Calculated properties

With DFT (PBEsol), we obtain for anatase HfO2 [I41/amd] (remark: doubtful) a relative energy (fluorite-type polymorph taken as zero) of -30.27 meV atom⁻¹.
Calculations on ferroelectric orthorhombic ZrO2 with r2SCAN meta-GGA (remark: doubtful: it includes the strain energy of another functional's geometry) yield a relative energy (fluorite-type polymorph taken as zero) of -38.15 meV atom⁻¹.